compound, symmetry, method, heat of formation [eV atom⁻¹]
Mn6HoGe6, P6/mmm, r²SCAN, -0.3
Sn3TeS2, P-3m1, rev-vdW-DF2, -0.4